Simulation summary

At the HSE06 level, Mg on Al's site in InAlP2 [P-4m2] shows a nearest-neighbour Mg–P distance, charge state 0 of 2.49 Å and an off-center displacement of Mg (charge state 0) of 0.02 Å.